We ran PBE+D3(BJ) on MgAl2S2Se2 [R-3m] (-2.4% biaxial strain in the (0001) plane) and found that its computed E_g is 2.2 eV.